When the full-Heusler Ba2AuSb (110) surface (film 8.6 angstroms in thickness) is calculated with GGA-PBEsol, the surface energy is 0.5 J/m². When Ge replacing C (next to 6 Sc) in YScCSe (P-3m1) (substitution level 1/8) is calculated with r²SCAN, the lattice constant a is 3.697 Å, the lattice constant c is 12.84 Å, the mean distance from the doped site to its 6 nearest neighbours is 2.609 Å and the change in volume per atom is 3.356 %. We ran vdW-DF2 on Cd substituting for La in La2W3O12 (C2/c) (1 in 4) and found that its net spin moment of the cell is 1 μB and its largest spin moment on one atom is 0.563 μB. We ran rVV10 on NiCuTe (P4/nmm) and found that its density of states within about 0.2 eV of the Fermi level is 0.494 states/eV per atom. We ran r²SCAN on Ag replacing Mg in karrooite (magnesium dititanate) (substitution level 1/6) and found that its lattice constant a is 3.731 Å, its lattice constant b is 9.798 Å, its lattice constant c is 10.09 Å, its mean distance from the doped site to its 6 nearest neighbours is 2.234 Å and its change in volume per atom is 1.598 %. When FeBi2SnO6 (P21/c) is calculated with r²SCAN, the energy of formation is -1.4 eV per atom. When neutral antisite Si on the Ni sublattice in Mg2Ni3Si Laves phase (vs. pure elements, 24 atoms/cell) is calculated with SCAN (remark: doubtful: it includes the strain energy of another functional's geometry), the defect formation energy is 0.5 eV. When the (11-20) surface of Mg2PdAl (P63/mmc) (10.9 Å film) is calculated with r²SCAN, the surface energy is 1.2 J/m². When inverse Heusler Mn2CoGa is calculated with r²SCAN (remark: doubtful: the run may have ended in a false, metastable or unconverged electronic or spin state), the density of states within about 0.2 eV of the Fermi level is 0.252 states/eV per atom, the mean Fermi velocity is 6.705 10⁵ m/s, the spin polarisation near the Fermi level is 67.99 % and the largest spin moment on one atom is 3.675 μB. We ran OFR2 on alpha-FeMoO4 (C2/m) and found that its density of states within about 0.4 eV of the Fermi level is 0.317 states/eV per atom, its spin polarisation near the Fermi level is -99.86 % and its largest spin moment on one atom is 3.604 μB. We ran r²SCAN on a (010) thin film of Ba3Au4 (roughly 12 Å in thickness, outermost Au sites occupied by Ag) and found that its density of states within about 0.2 eV of the Fermi level is 0.585 states/eV per atom. We ran r²SCAN on RhAl6Ge2 (P-62m) and found that its lattice constant a is 6.716 Å, its lattice constant c is 3.775 Å, its density is 4.618 g/cm³, its mean distance to the nearest neighbour is 2.543 Å and its shortest distance between two atoms is 2.533 Å. We ran GGA-PBEsol on the Ni3Al2 (100) surface (Fdd2) (film 4.2 angstroms in thickness) and found that its surface energy is 2.1 J/m². We ran r²SCAN on Pd replacing Cu (next to 1 Ag, 1 Co and 10 Cu) in CoAgCu5 (P1) (substitution level 1/20) and found that its lattice constant a is 3.657 Å, its lattice constant b is 4.534 Å, its lattice constant c is 5.830 Å, its mean distance from the doped site to its 12 nearest neighbours is 2.616 Å and its change in volume per atom is 1.121 %. We ran GGA-PBEsol on Se replacing Si in chalcopyrite cadmium silicon diarsenide (substitution level 1/10) and found that its computed widest gap near the Fermi level is 0.543 eV and its computed gap between filled and empty levels is 0.543 eV. As measured, undoped CdSiAs2 (chalcopyrite, I-42d) has a band gap of 1.55 eV (at Γ). When the ordered In0.5Ga0.5S0.5Se0.5 (110) surface (Pmn21) (film 11.8 angstroms in thickness) is calculated with GGA-PBEsol (remark: doubtful: the cells may differ in a second way, such as a distortion that only some of them made, so their differences needn't come from the stated change), the distance between the film's outermost nuclei is 8.652 Å. When Zr8Si (I4/mmm) is calculated with HSE, the energy of formation is -0.1 eV per atom. When Mg replacing Cu in Sr2CuZn2Sb3 (P63/mmc) (substitution level 1/6) is calculated with GGA-PBEsol, the substitution energy is 0.4 eV. We ran HISS+SOC on the NaBaHgBi (110) surface (F-43m) (film 8.5 angstroms in thickness) and found that its ionization potential is 3.4 eV. We ran GGA-PBEsol on a neutral Ge vacancy (site 2 of 2) in ordered Ge0.25Si0.75 (P31m) (72-atom host supercell, Si-rich regime) (remark: doubtful) and found that its defect formation energy is 3.2 eV. We ran mBEEF on a neutral Si vacancy (site 1 of 8) in Si8Ge3Sn5 (P1) (32-atom cell, from the pure elements) (remark: doubtful: it includes the strain energy of another functional's geometry) and found that its defect formation energy is 2.2 eV. We ran GGA-PBEsol on the Hf4AuC2P (11-20) surface (P-6m2) (film 8.3 angstroms in thickness) and found that its work function is 3.8 eV. When a (001) film of Ir6NiGa5 (about 13 Å thick ({110} on the underlying cubic axes)) is calculated with TM (remark: doubtful), the work function is 5.1 eV. We ran HSE on neutral antisite Al on the Li sublattice in ordered LiIn0.5Al0.5Se2 (I-42m) (40 atoms/cell) and found that its computed widest gap near the Fermi level is 2.265 eV and its computed gap between filled and empty levels is 0.000 eV.